We ran DFT (r2SCAN) on the Σ15 (5-12)[11-2] symmetric tilt grain boundary in fcc Al (remark: this method missed its lab check) and found that its grain boundary energy is 0.623 J/m² and its excess volume per area is 0.48 Å.

When the beta-Sn [010](103) STGB is calculated with DFT (r2SCAN) (remark: this method missed its lab check; r2SCAN puts another bulk phase lower; may depend on the cell's size; sensitive to the k-points), the grain boundary energy is 0.193 J/m² and the excess volume per area is 0.41 Å.

When the Σ35 (513)[11-2] symmetric tilt grain boundary in CsCl-type RuAl is calculated with DFT (PBEsol) (remark: not checked against measurements), the grain boundary energy is 1.790 J/m².

We ran RPBE on the (41-52) twin boundary in WC-type TaN (remark: not checked against measurements; a lower structure may exist) and found that its grain boundary energy is 2.818 J/m².

When the Σ3 asymmetric tilt GB in fcc Au, (110) plane of one grain facing (114) of the other, tilt axis [1$\bar{1}$0] is calculated with RPBE (remark: the same calculation in r2SCAN missed its lab check; sensitive to the k-points), the grain boundary energy is 0.158 J/m².

When the Σ5 (001) twist grain boundary in diamond-cubic Ge is calculated with DFT (PBEsol) (remark: not checked against measurements), the grain boundary energy is 0.603 J/m².

We ran DFT (r2SCAN) on the asymmetric 54.0° grain boundary (-2 -11 8)/(-4 -1 2) (Σ63) in fcc Cu (remark: not checked against measurements) and found that its grain boundary energy is 0.97 J/m².

When the (111)[1-10] symmetric tilt grain boundary in C11b MoSi2 is calculated with RPBE (remark: not checked against measurements), the grain boundary energy is 1.834 J/m².

We ran DFT (PBEsol) on the (110) twin boundary of monoclinic HfO$_{2}$ (remark: not checked against measurements; a lower structure may exist) and found that its grain boundary energy is 0.550 J/m².

When a Σ3 asymmetric tilt grain boundary joining (55$\bar{1}$) and (117) planes about a [1$\bar{1}$0] tilt axis in CsCl-type RhAl is calculated with DFT (PBEsol) (remark: not checked against measurements), the grain boundary energy is 1.381 J/m².

We ran hybrid DFT (HSE06) on the Σ17 (530)[001] symmetric tilt grain boundary in rock-salt MgO (remark: not checked against measurements; a lower structure may exist) and found that its grain boundary energy is 1.766 J/m².

When the asymmetric 27.8° grain boundary (2 -8 7)/(-10 4 1) (Σ13) in bcc W is calculated with DFT (PBEsol) (remark: not checked against measurements), the grain boundary energy is 2.71 J/m².